{"compound": "(1-102) face of alpha-phase Al2O3, hydroxylated to 4.1 terminally bound and 4.1 bridge-bonded OH per nm²", "system": "C atom (in C5H7O2; bonded to H and 2 C) of reacted acetylacetone (enol) (split into C5H7O2 (on Al) and H (on O)), coverage 0.82 per nm²", "method": "HSE06 ΔSCF on r2SCAN+rVV10 geometries", "remark": "not checked against measurements; other products may be lower", "ΔBE(C 1s) vs. C bonded to H and 2 C in Hacac(g) [eV]": -0.56}
{"compound": "fully H-passivated, C-terminated 4H-SiC(000-1), one H per top C", "system": "recoil ejection of Si from the surface, kick along the outward normal to the Si atom, which has 4 Si-C bonds to the surface and lies 1.70 Å below the highest atom, 0.98 nm² cell at 0 K, one trajectory after a recoil of 17.81 eV", "method": "r2SCAN molecular dynamics", "out-of-plane kinetic energy of the silicon atom at 54.55 fs [eV]": 0.98, "out-of-plane kinetic energy of the silicon atom at 78.99 fs [eV]": 0.38, "out-of-plane kinetic energy of the silicon atom at 111.68 fs [eV]": 0.29}
{"compound": "rutile-phase TiO2 containing 2 La in place of Ti and 1 vacant O site per 16 formula units", "system": "lowest arrangement found, stress-free, space group P1, the ideal rutile cell's axes a ≤ b, single domain at 0 K and fixed strain", "method": "GGA-PBEsol", "remark": "the same calculation in r2SCAN+rVV10 missed its lab check; the rutile cell is partly reconstructed; the rutile cell can't hold a distortion that may lower it; the cell is polar, so this may be a frozen ferroelectric's response; undoped rutile TiO2 comes out much too soft", "dielectric constant along c between fields of ±1 MV/cm": 130, "field-induced polarization at 1 MV/cm along c (stiffer field polarity) [μC/cm2]": 9.82, "stored energy density at 1 MV/cm along c (stiffer field polarity) [J/cm³]": 4.28, "induced polarization P_ind at E = 1 MV/cm (along c, softer polarity) [μC/cm2]": 13.06, "energy stored per unit volume at 1 MV/cm with the field along c in the more easily polarised sense [J/cm³]": 5.41}
{"compound": "hafnium carbide HfC", "space_group": "Fm-3m", "system": "iron diffusing by the vacancy mechanism, on C's site, paired with a vacancy of C", "method": "optB86b-vdW on r2SCAN geometries", "remark": "not checked against measurements", "binding energy of the solute–vacancy pair (positive values mean binding) [eV]": 0.26}
{"compound": "hafnium zirconium oxide HfZrO4", "space_group": "Pc", "system": "scandium–silicon complex (Sc_Hf–Si_Hf), polar orthorhombic phase, Hf and Zr in alternate (001) planes, charge -1, atom: Sc with 6 O at 2.06 to 2.23 Å, part of the defect", "method": "PBEsol ΔSCF on r2SCAN geometries", "remark": "such values missed their lab check, which had only other elements", "ΔE_B(Sc 2p) relative to Sc_Hf (q = -1) [eV]": -0.11}
{"compound": "a-Ga-Zn-O (cation ratio Ga:Zn = 1:2)", "system": "O atom (neighbours Zn at 1.80 Å (which has 3 O), Ga at 1.89 Å (4 O), Zn at 1.99 Å (5 O), Zn at 2.16 Å (4 O); 3.59 Å from the defect) at an O vacancy (charge +2; the missing O was bonded to 1 Ga and 3 Zn; nearest metals Zn at 2.5 Å, Zn at 2.7 Å, Zn at 2.8 Å, Zn at 2.9 Å and Ga at 3.0 Å), 1 eV broadening, energy scale calibrated to ZnO's measured peak", "method": "LAK with a full core hole on r2SCAN geometries", "remark": "not checked against measurements; a learned potential made the glass; includes a lasting rearrangement of the glass", "maximum cross-section σ_max of the 1st of 2 O K-edge absorption peaks [Mb]": 0.94, "O K-edge XANES peak height (absolute cross section, 2nd of 2 peaks) [Mb]": 0.52}
{"compound": "Pt2Si", "space_group": "I4/mmm", "system": "free-standing 2.96 nm thick (101) film, 27 atomic layers, both faces Pt-terminated and cut 0.82 Å above the next Si layer, 300 K, current along [1-1-1]", "method": "RPBE on rescaled r2SCAN geometries", "remark": "not checked against measurements", "ballistic conductance per unit width [G₀/nm]": 17.9, "ballistic conductance per unit area [×10¹⁵ S/m²]": 0.462, "bulk-normalized ballistic conductance per area": 0.590, "σ/σ_bulk in the constant relaxation time approximation with τ = τ_bulk": 0.443}
{"compound": "a-InGaZnO4 at a low density of 4.75 g/cm³", "system": "O atom (neighbours Ga at 1.86 Å (which has 4 O), Ga at 1.87 Å (4 O), In at 2.17 Å (5 O); 2.55 Å from the defect) at an O vacancy (charge +2; the missing O was bonded to 3 In and 1 Ga; nearest metals In at 2.0 Å, In at 2.2 Å, Ga at 2.4 Å, In at 2.8 Å and Zn at 3.6 Å), 1 eV broadening, energy scale calibrated to ZnO's measured peak", "method": "r2SCAN with a full core hole", "remark": "such values missed their lab check; a learned potential made the glass; includes a lasting rearrangement of the glass", "O K-edge absorption threshold (taken at a cross-section of 0.25 Mb) [eV]": 532.41, "center of mass of the O K-edge XAS spectrum between 528 and 548 eV [eV]": 538.60, "energy of the 1st of 3 peaks in the oxygen K-edge X-ray absorption spectrum [eV]": 534.2, "energy position of oxygen K-edge XANES peak 2 of 3 [eV]": 536.2, "O K-edge absorption peak energy (3rd of 3 peaks) [eV]": 543.9}
{"compound": "diamond cubic Si", "space_group": "Fd-3m", "system": "Pt on Si's site next to S on Si's site, charge +1, spin 1/2, about C1 symmetry, nucleus: Pt with 3 Si at 2.33 to 2.35 Å and 1 S at 2.45 Å, part of the defect and with the most spin", "method": "DD-PBE0 on HSE06 geometries", "spin-up minus spin-down electron count in the atom's Voronoi cell [electrons]": 0.224}
{"compound": "a shorted capacitor of tetragonal (P42/nmc) Hf0.5Zr0.5O2 (100) between Ru(0001) electrodes", "system": "8 cation planes thick, ordered alloy, clamped to the polar phase's lattice, pseudocubic indices, fourfold axis in the plane along the polar phase's long axis, hcp Ru strained to fit the film, abrupt single-domain model", "method": "PBEsol on r2SCAN+rVV10 geometries", "remark": "not checked against measurements; the electrode is strained by up to 5.9%", "magnitude of E_⊥ in the film [MV/cm]": 0.4}
{"compound": "H-terminated Si0.5Ge0.5(100)-(2×1) with one H per dimer atom", "system": "etch step Cl2(g) → Cl (on a further Ge) + Cl (on a further Si), with the surface's Ge-Si parted (the first reaction of Cl2 near the Si-Ge dimer bond of (*GeH)(*Si)2SiH), at a site with one Si that starts bonded to H at 1.49, Si at 2.35, Si at 2.36 and Ge at 2.46 Å, 1.22 nm² cell", "method": "r2SCAN+rVV10", "remark": "one random arrangement of the alloy; so low a frequency is only rough", "lower bound on the imaginary frequency of the transition state [1/cm]": 99}
{"compound": "ZnF2 surface with (110) orientation", "system": "reaction Zn* + 2 F* + CF3COOH(g) → Zn vacancy + ZnF(CF3COO)(g) + HF(g) at a top Zn atom (originally bonded to 5 F), 1.65 nm² cell", "method": "r2SCAN+rVV10", "remark": "this method missed its lab check on which materials etch", "overall reaction energy per atom removed [eV]": 3.90}
{"compound": "reconstructed clean m-HfO2(001) surface, subsequently with O exchanged for 2 F (0.9 per nm²)", "system": "recoil ejection of HfF from the surface, kick along the outward normal to the group HfF as a whole with ligands that it shared with its neighbours, which has 5 Hf-O and 1 F-Hf bonds to the surface and whose Hf lies 1.20 Å below the highest atom, 1.06 nm² cell at 0 K, one trajectory after a recoil of 18.98 eV, the departing fragment being the kicked atoms with any ligands that hung on them, less any that have broken away", "method": "r2SCAN molecular dynamics", "greatest force pulling the departing fragment back [eV/Å]": 6.32, "Δz of the departing fragment at the maximum restoring force [Å]": 0.92}
{"compound": "Cu", "space_group": "Fm-3m", "system": "ordered alloy with As on 1 of 16 Cu sites, neutral Cu15As cell of symmetry Im-3m, in tension along [110], other stresses relaxed", "method": "GGA-PBEsol", "true tensile stress σ at ε = 1% [GPa]": 1.31, "true tensile stress σ at ε = 2.5% [GPa]": 2.85, "true tensile stress σ at ε = 5% [GPa]": 4.40, "true tensile stress σ at ε = 6.2% [GPa]": 4.79, "true tensile stress σ at ε = 7.5% [GPa]": 4.89, "true tensile stress σ at ε = 8.8% [GPa]": 4.81}
{"compound": "additional W atom in F-doped silica glass (SiOF) with 7% F", "system": "charge +2, mean over cells' lowest sites", "method": "r²SCAN", "remark": "this method missed its lab check; the glass is a bond-switching model", "nearest-neighbour distance from W [Å]": 2.16}
{"compound": "BAs", "space_group": "F-43m", "system": "in uniaxial strain normal to (110), lateral lattice held", "method": "HSE06 on r2SCAN geometries", "remark": "on a coarse k-mesh that may miss the band edges", "band-gap energy at the highest point of the r2SCAN stress–strain curve [eV]": 0.27}
{"compound": "aqueous germanium–germanium bond oxidation in the Ge(OH)F2–GeH3 cluster model of Ge with peracetic acid as the oxidant", "system": "3 further explicit waters, etchant at 1 mol/L, an alternative to the lowest path found, multistep oxidation", "method": "ωB97M-V/C-PCM//B3LYP-D4", "remark": "this method missed its lab check; probably too high, as this functional overestimates saddles with a long O-O bond; ωB97M-V's barriers for Ge and SiGe are far above those from measured etch rates", "effective activation Gibbs energy at 25 °C (maximum rise above the lowest preceding minimum, reactants included) [kJ mol⁻¹]": 90.6}
{"compound": "the reaction Mo(N(CH3)2)4* → Mo(N(CH3)2)3* + N(CH3)2* on Mo(110) precovered with 11.4 Si per nm²", "system": "1.75 nm² cell", "method": "rev-vdW-DF2", "remark": "the surface itself rearranges; DFT didn't follow the whole path", "Mo-N bond length in the transition state (breaking bond) [Å]": 2.02, "magnitude of the imaginary frequency at the transition state in the rigid-slab approximation [1/cm]": 72, "q_Bader(ads) at the TS [e]": 0.56, "zero-point energy correction to the forward activation energy [eV]": -0.02}
{"compound": "clean α-quartz SiO2(0001) terminated with Si–O–Si bridges", "system": "reaction H2 → H* + H* (dissociative adsorption), 1.44 nm² cell", "method": "r2SCAN+rVV10", "remark": "one edge is a state of the slab's back", "highest occupied level of the slab relative to the vacuum level before the reaction [eV]": -8.78, "slab ε_LUMO referenced to the vacuum level (before reaction) [eV]": -2.26}
{"compound": "hafnium nitride HfN", "space_group": "Fm-3m", "system": "randomly placed Ru atoms on Hf sites, 12.0 per 100 lattice sites, or 24% of the Hf sites", "method": "LDA on PBEsol geometries", "remark": "not fully relaxed", "density of states at the Fermi level [states/(eV atom)]": 0.24}
{"compound": "indium phosphide InP", "system": "carbon–cadmium complex (C_P–Cd_In), charge -1, spin 1/2, about C3v symmetry, nucleus: P with 4 In at 2.55 to 2.61 Å, 3.93 Å from the atom with the most spin, mean of 3 alike", "method": "HSE", "remark": "the isotropic part lacks core polarization", "smallest-magnitude principal value of the ³¹P hyperfine tensor [MHz]": 27.3, "³¹P principal hyperfine coupling constant (intermediate in magnitude) [MHz]": 27.8, "largest-magnitude eigenvalue of A(³¹P) [MHz]": 72.2}
{"compound": "wurtzite-phase CdSe (P6_3mc) with an Cl concentration of 2.4×10²⁰ cm⁻³ (1.39% of the Se sites)", "system": "periodic array of neutral dopants, at the undoped r2SCAN+rVV10 lattice, no spin-orbit coupling", "method": "TASK on r2SCAN geometries", "remark": "the same calculation in HSE06 missed its lab check", "optical bandgap increase with E_F raised rigidly in the undoped host bands to give the same electron count [eV]": 0.776, "rigid-band conductivity effective mass of the pure host at the same free-electron density [m₀]": 0.275, "rigid-band unscreened plasma energy of the pristine host at equal electron density [eV]": 1.11}
{"compound": "(2×1)-reconstructed Ge(100) surface with each dimer atom capped by one H", "system": "F atom (in F2N; bonded to N; one of 2 alike) of reacted NF3 (split into F2N (on Ge) and F (on Ge)), coverage 0.78 per nm²", "method": "PBEsol ΔSCF on r2SCAN+rVV10 geometries", "remark": "not checked against measurements; other products may be lower; less sure, as electrons probably drifted into a level that the hole pulls down", "ΔBE(F 1s) vs. F bonded to N in NF3(g) [eV]": -4.35}
{"compound": "association complex formed by MoH2Cl3 and AlH3 in the gas phase before they exchange ligands to yield MoH3Cl2 and AlH2Cl", "system": "doublet", "method": "PBE0-D3(BJ)//ωB97X-D3(BJ)", "remark": "not checked against measurements", "298 K enthalpy referenced to the isolated reactants [kJ mol⁻¹]": -92.9}